First-principles data

Crystal & System & Functional & Remark & Metastable transition level above valence band (+7/+6) [eV] \\
\hline
m-HfO$_{2}$ & S substitutional on O paired with an interstitial N atom & r2SCAN & S_O–N_i(+6) may not be converged; S_O–N_i can rearrange into a lower defect; a level of S_O–N_i may be missing & -0.39 \\